Crystal; Space group; System; Functional; Remark; Surface energy per unit area [J m-2]
TiCrC2; R-3m, No. 166; (11-20) slab, 4.4 Å film; r2SCAN+rVV10; doubtful: it includes the strain energy of another functional's geometry; 3.41